| Formula | Symmetry | Functional | Remark | Result |
|---|---|---|---|---|
| Ta3AlC2 | P63/mmc | r2SCAN + spin-orbit coupling | The undoped crystal's own electrons and holes change the coefficient by 10 μV/K or more up to 10²⁰ per cm³ at 300 K, up to 10²¹ at 600 K and up to 10²¹ at 900 K, and the second set's often at heavier doping and lower temperature too. Those values, of which some even have their sign reversed, hang on the overlap, and on giving electrons and holes the same relaxation time. r2SCAN can close a real gap. HSE06 gives these bands no gap | ratio of c-axis electrical conductivity to relaxation time at 300 K without doping 28 ×10¹⁸ per Ω m s; ratio of c-axis electrical conductivity to relaxation time at 600 K without doping 36 ×10¹⁸ per Ω m s; ratio of c-axis electrical conductivity to relaxation time at 900 K without doping 45 ×10¹⁸ per Ω m s |
| arsenic triselenide | No. 164 | r2SCAN + spin-orbit coupling | The undoped crystal's own electrons and holes change the coefficient by 10 μV/K or more up to 10¹⁸ per cm³ at 600 K and up to 10¹⁹ at 900 K, and the second set's often at heavier doping and lower temperature too. Those values, of which some even have their sign reversed, hang on the gap, and on giving electrons and holes the same relaxation time. r2SCAN usually makes a gap too narrow. HSE06 gives these bands a gap of 0.83 eV | relaxation-time-normalized electrical conductivity of the undoped crystal parallel to the a axis at 300 K 3.1e-05 ×10¹⁸ per Ω m s; ratio of c-axis electrical conductivity to relaxation time at 300 K without doping 1.2e-05 ×10¹⁸ per Ω m s |
| Mo$_{2}$Se$_{4}$Te$_{2}$W | No. 156 | r2SCAN + spin-orbit coupling | The undoped crystal's own electrons and holes change the coefficient by 10 μV/K or more up to 10¹⁹ per cm³ at 600 K and up to 10²⁰ at 900 K, and the second set's often at heavier doping and lower temperature too. Those values, of which some even have their sign reversed, hang on the gap, and on giving electrons and holes the same relaxation time. r2SCAN usually makes a gap too narrow. HSE06 gives these bands a gap of 0.69 eV | ratio of c-axis electrical conductivity to relaxation time at 300 K without doping 1.2e-08 ×10¹⁸ per Ω m s; ratio of c-axis electrical conductivity to relaxation time at 600 K without doping 0.00022 ×10¹⁸ per Ω m s; ratio of c-axis electrical conductivity to relaxation time at 900 K without doping 0.0090 ×10¹⁸ per Ω m s |
| bulk Janus 2H-molybdenum sulfide selenide | - | HSE06 + spin-orbit coupling | - | relaxation-time-normalized electrical conductivity of the undoped crystal parallel to the a axis at 600 K 2e-05 ×10¹⁸ per Ω m s; ratio of c-axis electrical conductivity to relaxation time at 600 K without doping 1.6e-05 ×10¹⁸ per Ω m s |
| AgSe$_{2}$Y | No. 19 | HSE06 + spin-orbit coupling | - | intrinsic σ/τ at 900 K 1.7e-05 ×10¹⁸ per Ω m s |
| CdBe4Te5 | I-4m2 | r2SCAN + spin-orbit coupling | - | ratio of c-axis electrical conductivity to relaxation time at 900 K without doping 2.3e-05 ×10¹⁸ per Ω m s |
| As$_{2}$SeTe$_{2}$ | No. 166 | HSE06 + spin-orbit coupling | - | relaxation-time-normalized electrical conductivity of the undoped crystal parallel to the a axis at 300 K 1.9e-05 ×10¹⁸ per Ω m s; ratio of c-axis electrical conductivity to relaxation time at 300 K without doping 6.2e-06 ×10¹⁸ per Ω m s |
| orthorhombic ruthenium sesquisilicide | - | r2SCAN + spin-orbit coupling | The undoped crystal's own electrons and holes change the coefficient by 10 μV/K or more up to 10¹⁸ per cm³ at 900 K, and the second set's often at heavier doping and lower temperature too. Those values hang on the gap, and on giving electrons and holes the same relaxation time. HSE06 gives these bands a gap of 1.08 eV | intrinsic σ/τ at 300 K 6.3e-06 ×10¹⁸ per Ω m s |
| As$_{2}$Ge$_{5}$Te$_{8}$ | No. 164 | HSE06 + spin-orbit coupling | - | relaxation-time-normalized electrical conductivity of the undoped crystal parallel to the a axis at 900 K 4.7 ×10¹⁸ per Ω m s |
| BBa$_{3}$N$_{3}$ | No. 123 | HSE06 + spin-orbit coupling | - | relaxation-time-normalized electrical conductivity of the undoped crystal parallel to the a axis at 600 K 2.3e-05 ×10¹⁸ per Ω m s; ratio of c-axis electrical conductivity to relaxation time at 600 K without doping 3.8e-06 ×10¹⁸ per Ω m s |
| B$_{6}$Cr$_{2}$Th | No. 71 | HSE06 + spin-orbit coupling | - | intrinsic σ/τ at 300 K 300 ×10¹⁸ per Ω m s; intrinsic σ/τ at 600 K 300 ×10¹⁸ per Ω m s; intrinsic σ/τ at 900 K 300 ×10¹⁸ per Ω m s |
| Zn5Se4S | P3m1 | r2SCAN + spin-orbit coupling | - | ratio of c-axis electrical conductivity to relaxation time at 900 K without doping 3.7e-05 ×10¹⁸ per Ω m s |